Simulation summary

H_i point defect near the interface of a-SiO<sub>2</sub> on a-InGaZnO<sub>4</sub>, amorphous InGaZnO<sub>4</sub> layer, 4.0 Å away from interface 2, bonded to 1 oxygen when the charge is +1 and to 1 gallium when it is -1
functional: DFT-r2SCAN
remark: one site in one model; one charge is only metastable; its depth differs with its charge; the same calculation in HSE06 missed its lab check
transition level above valence band of amorphous InGaZnO4 (+1/-1): 2.75 eV